{"formula": "Si2N2O", "sg": "Cmc21", "case": "interstitial H, charge 0, spin 1/2, about Cs symmetry", "xc": "r²SCAN on HSE06 geometries", "remark": "this charge is never the stable one", "integrated spin density summed over all H sites [electrons]": 0.84, "integrated spin density summed over all N sites [electrons]": 0.10, "integrated spin density summed over all O sites [electrons]": 0.06, "integrated spin density summed over all Si sites [electrons]": 0.00}